First-principles data

When the point defect Lu<sub>Sn</sub> in cubic tin(IV) oxide in Pa-3, no. 205 (1 in 8) is calculated with HSE06 (remark: doubtful: it includes the strain energy of another functional's geometry), the substitution energy is -2.41 eV.

We ran PBEsol on the point defect Cu<sub>Fe</sub> in Fe<sub>2</sub>AlSi in P4/mmm, no. 123 (1 in 16) and found that its substitution energy is 0.77 eV.

We ran r2SCAN+SOC on the point defect Ag<sub>Al</sub> in MoSi2-type Au<sub>2</sub>Al (1 in 9) (remark: doubtful: it includes the strain energy of another functional's geometry) and found that its substitution energy is 1.19 eV.

We ran PBEsol on the point defect Si<sub>C</sub> in strontium carbonate (SrCO<sub>3</sub>) in Imm2, no. 44 (1 in 8) and found that its substitution energy is -1.33 eV.

When Ti substituting for Zr (site 2 of 3) in Zr5N2 in P-1 (1 in 20) is calculated with HSE06 (remark: doubtful: it includes the strain energy of another functional's geometry), the substitution energy is 0.16 eV.

We ran HSE06 on the point defect Cu<sub>Au</sub> in Mg<sub>2</sub>YAu<sub>2</sub> in I4/mmm, no. 139 (1 in 10) and found that its substitution energy is 1.20 eV.

When Ti substituting for Ta (site 1 of 2) in 1T'-TaTe2 in C2/m (1 in 9) is calculated with MACE-MPA-0 (machine-learned potential) (remark: doubtful: it includes the strain energy of another functional's geometry), the substitution energy is -0.79 eV.

When Hf substituting for Ti (site 1 of 2) in Ti4MoC5 in R-3m (1 in 16) is calculated with PET-MAD-S 1.6 (machine-learned potential), the substitution energy is 0.06 eV.

We ran PBEsol on the point defect Ga<sub>Si</sub> (site 5 of 5) in ordered Si<sub>0.5</sub>Ge<sub>0.1</sub>Sn<sub>0.4</sub> in C2, no. 5 (1 in 15) and found that its substitution energy is -0.04 eV.

When the point defect Cu<sub>Zn</sub> in wurtzite-kesterite Ag<sub>2</sub>ZnSiS<sub>4</sub> (1 in 4) is calculated with r2SCAN, the substitution energy is 1.67 eV.

When the point defect Sn<sub>In</sub> (next to 2 As and 2 P) in ordered InP<sub>0.4</sub>As<sub>0.4</sub>Sb<sub>0.2</sub> in Cm, no. 8 (1 in 15) is calculated with r2SCAN, the substitution energy is 1.30 eV.

We ran PBEsol on the point defect Hf<sub>Ti</sub> in Ti<sub>2</sub>PdAl<sub>8</sub> in P4/mmm, no. 123 (1 in 8) and found that its substitution energy is -0.03 eV.

When the point defect Re<sub>Zn</sub> (site 2 of 4) in 8H-zinc monosulfide (1 in 24) is calculated with PBEsol, the substitution energy is 4.80 eV.

When the point defect Ge<sub>Sn</sub> (site 2 of 3) in Ca<sub>2</sub>AgZn<sub>3</sub>Sn<sub>4</sub> in C222, no. 21 (1 in 12) is calculated with HSE06 (remark: doubtful: it includes the strain energy of another functional's geometry), the substitution energy is 0.11 eV.

When Cd substituting for Zn (site 4 of 4) in HgZnSe2 in P3m1 (1 in 12) is calculated with SCAN+rVV10 (remark: doubtful: it includes the strain energy of another functional's geometry), the substitution energy is 0.08 eV.

We ran r2SCAN on In substituting for Ge in LaMnGe in P4/nmm (1 in 8) and found that its substitution energy is 1.01 eV.